Simulation summary

Within HSE06 ΔSCF on r2SCAN+rVV10 geometries, a surface Zn atom (bonded to 2 O and 2 F, and to O of the adsorbate; 2.6 Å below the adsorbate-free surface's top heavy atom) beside reacted hexafluoroacetylacetone (enol) (split into C5HF6O2 (on Zn) and H (on O)) on fluorinated w-ZnO(10-10), 11.9 F nm⁻² (coverage 0.75 per nm²) (remark: its lab check passed, but had no case like this; the surface is metastable, as it has a lower form; other products may be lower) is found to have a binding energy offset of the zinc 2p3/2 photoemission peak from the substrate's own peak of 0.80 eV.